Benchmark for stannite Cu2HgGeTe4 (I-42m)

Density
- calculated, HSEsol: 6.81 g/cm³
- calculated, DFT-r2SCAN: 6.591 g/cm³
- calculated, DFT-HSE06: 6.56 g/cm³
- calculated, r2SCANh: 6.63 g/cm³
- calculated, r2SCAN+rVV10: 6.71 g/cm³
- experiment: 6.743 g/cm³ (tetragonal, calculated from X-ray cell)
- experiment: 6.783 g/cm³ (stannite, 300 K, X-ray)

Lattice constant a
- calculated, DFT-PBEsol: 6.133 Å
- calculated, DFT-r2SCAN: 6.187 Å
- experiment: 6.114 Å (tetragonal)

Lattice constant c
- calculated, DFT-r2SCAN: 11.99 Å
- calculated, DFT-PBEsol: 11.9 Å
- experiment: 11.928 Å (tetragonal)